Calculated properties

Calculations on a neutral B-site vacancy (V_B) in c-boron monoarsenide (cell size N_atoms = 54) with PBE (remark: doubtful) yield a cell spin magnetic moment of 0.174 μ_B and a largest atomic spin magnetic moment of 0.015 μ_B.